Simulation summary

## (0 1 0) NbO4Sc surface (C2/c), 5.2 Å slab
MACE-MPA-0 (machine-learned potential) results
remark: doubtful: the cells may differ in a second way, such as a distortion that only some of them made, so their differences needn't come from the stated change
surface formation energy: 0.84 J m-2

## (1 0 0) AuPSr surface (I41md), 8.5 Å slab
MACE-MPA-0 (machine-learned potential) results
surface formation energy: 0.82 J m-2